Calculated properties

At the PBEsol level, orthorhombic Cu3Pt6SiB3S14 in P222_1 shows a theoretical least direct gap of 0.58 eV.
At the r2SCAN level, rhombohedral Tm3O4F(0001) in R-3m shows a surface energy of 0.45 J/m2.
At the Boltzmann equation in r2SCAN+U level, hexagonal AgCuO2 in P6_3/mmc shows a share of the lattice thermal conductivity that is tunnelling between modes at 300 K by the Boltzmann equation in r2SCAN+U of 0.72 % and a mean width of the phonons, as a share of their frequency, at 300 K by the Boltzmann equation in r2SCAN+U of 0.82 %.
At the r2SCAN level, cubic cobalt(II) selenide (CoSe) in F-43m shows a largest atomic moment of 2.24 μB, a magnetisation of 0.00 T and a lead of parallel spins over the best other order of -198.4 meV per magnetic atom.